Simulation summary

With PBEsol, we obtain for Ir/1T-ZrS₂ monolayer (single adatom) (remark: the same calculation in r2SCAN+rVV10 missed its lab check on barriers) a hopping diffusion barrier in the easiest direction of 0.714 eV.

Calculations on a C atom (bonded to 2 H and O, and to O of the surface) of intact adsorbed HCHO on hydroxylated monoclinic HfO2(-111), with 2.3 terminal OH and 2.3 bridging OH per nm² (coverage 0.76 per nm²) with r2SCAN on r2SCAN+rVV10 geometries (remark: a bond of the surface opens) yield a Bader charge of C (ground state) of 1.09 e, a Bader charge of C (with the core hole, counting its charge) of -0.02 e and an adsorbate's gain of Bader electrons with the core hole (which overstates the charge transfer) of 0.66.